{"formula": "LiLuSn", "sg": "P63mc", "case": "r2SCAN structure", "xc": "LAK", "G/A (ballistic) across (0001) [×10¹⁵ S/m²]": 0.130, "G/A (ballistic) across (10-10) [×10¹⁵ S/m²]": 0.153, "G/A (ballistic) across (11-20) [×10¹⁵ S/m²]": 0.155, "G/A (ballistic) across (10-11) [×10¹⁵ S/m²]": 0.146}
{"formula": "La3Ni4Si4", "sg": "Immm", "case": "r2SCAN structure, axes a < b < c", "xc": "r2SCAN + SOC", "G/A (ballistic) across (001) [×10¹⁵ S/m²]": 0.325, "G/A (ballistic) across (100) [×10¹⁵ S/m²]": 0.544, "G/A (ballistic) across (010) [×10¹⁵ S/m²]": 0.475, "G/A (ballistic) across (110) [×10¹⁵ S/m²]": 0.505, "G/A (ballistic) across (101) [×10¹⁵ S/m²]": 0.540, "G/A (ballistic) across (011) [×10¹⁵ S/m²]": 0.474}
{"formula": "LaPd2Al3", "sg": "#191", "case": "at the r2SCAN equilibrium geometry", "xc": "GGA-PBEsol", "G/A (ballistic) across (0001) [×10¹⁵ S/m²]": 0.480, "G/A (ballistic) across (10-10) [×10¹⁵ S/m²]": 0.651, "G/A (ballistic) across (11-20) [×10¹⁵ S/m²]": 0.664, "G/A (ballistic) across (10-11) [×10¹⁵ S/m²]": 0.629}
{"formula": "Pd2B", "sg": "Pnnm", "case": "r2SCAN structure, axes c < a < b", "xc": "HSE", "G/A (ballistic) across (001) [×10¹⁵ S/m²]": 0.411, "G/A (ballistic) across (100) [×10¹⁵ S/m²]": 0.568, "G/A (ballistic) across (010) [×10¹⁵ S/m²]": 0.847, "G/A (ballistic) across (110) [×10¹⁵ S/m²]": 0.684, "G/A (ballistic) across (101) [×10¹⁵ S/m²]": 0.500, "G/A (ballistic) across (011) [×10¹⁵ S/m²]": 0.529}
{"formula": "Ti2AlC MAX phase", "xc": "GGA-PBEsol", "remark": "not checked against measurements", "G/A (ballistic) across (0001) [×10¹⁵ S/m²]": 0.181, "G/A (ballistic) across (10-10) [×10¹⁵ S/m²]": 0.541, "G/A (ballistic) across (11-20) [×10¹⁵ S/m²]": 0.514, "G/A (ballistic) across (10-11) [×10¹⁵ S/m²]": 0.536, "average Sharvin conductance per unit area over all plane orientations [×10¹⁵ S/m²]": 0.447}
{"formula": "MgAg2Zn", "sg": "#225", "xc": "r2SCAN + SOC", "remark": "not checked against measurements", "G/A (ballistic) across (001) [×10¹⁵ S/m²]": 0.845, "G/A (ballistic) across (110) [×10¹⁵ S/m²]": 0.831, "G/A (ballistic) across (111) [×10¹⁵ S/m²]": 0.869, "average Sharvin conductance per unit area over all plane orientations [×10¹⁵ S/m²]": 0.847}
{"formula": "Ca5Ir", "sg": "#62", "case": "structure optimized with r2SCAN, axes chosen so that b > a > c", "xc": "r²SCAN", "G/A (ballistic) across (111) [×10¹⁵ S/m²]": 0.248}
{"formula": "LaPt", "sg": "#63", "xc": "LAK", "remark": "not checked against measurements", "G/A (ballistic) across (111) [×10¹⁵ S/m²]": 0.730, "average Sharvin conductance per unit area over all plane orientations [×10¹⁵ S/m²]": 0.678}